With HSE06 on r²SCAN geometries, we obtain for a Zn atom (bonded to 4 O; to 3 O without the defect; 2.54 Å from the defect) at interstitial H (charge -1; as a hydroxyl; nearest metals Zn at 2.5 Å, Zn at 2.5 Å, In at 2.6 Å, Ga at 2.7 Å and Ga at 2.9 Å) in amorphous InGaZnO4 of low density (5.53 g/cm³) (remark: such values missed their lab check; a learned potential made the glass; metals trap two of the electrons, and in HSE06 such forms are almost never as stable as charge +1) a quadrupole coupling C_Q of ⁶⁷Zn of -33.5 MHz.